{"compound": "Al3Sc", "space_group": "Pm-3m", "system": "free-standing 1.02 nm thick (100) film, 5 atomic layers, both faces Al-terminated, with 6 Cl atoms/nm² adsorbed in an ordered layer on the top face", "method": "PBEsol on rescaled r2SCAN geometries", "remark": "not checked against measurements", "adsorption energy per Cl atom (against ½ Cl2, negative if bound, without zero-point energy) [eV]": -2.32}
{"compound": "MoSi2", "space_group": "No. 139", "system": "freestanding 0.78 nm (001) film, atomic layers: 6, termination: Si on Mo (both surfaces), as-cut outer layer spacing: 1.29 Å, adsorbate: Cl (ordered, top surface), coverage: 9.7 atoms/nm²", "method": "PBEsol on rescaled r2SCAN geometries", "remark": "not checked against measurements; the adsorbed atoms are so close that they probably repel and overlap", "adsorption energy per Cl atom (against ½ Cl2, negative if bound, without zero-point energy) [eV]": -2.06}
{"compound": "Rh", "space_group": "No. 225", "system": "freestanding 0.76 nm (100) film, 4 atomic layers thick, top surface covered by an ordered chlorine overlayer at 6.9 atoms nm⁻²", "method": "DFT (r2SCAN)", "remark": "not checked against measurements; for the clean film: magnetic here, unlike the bulk, perhaps spuriously", "adsorption energy per Cl atom (against ½ Cl2, negative if bound, without zero-point energy) [eV]": -2.26}
{"compound": "Cu", "space_group": "No. 225", "system": "freestanding 0.76 nm (110) film, 6 atomic layers thick, top surface covered by an ordered chlorine overlayer at 5.5 atoms nm⁻²", "method": "RPBE on rescaled r2SCAN geometries", "remark": "not checked against measurements", "adsorption energy per Cl atom (against ½ Cl2, negative if bound, without zero-point energy) [eV]": -1.92}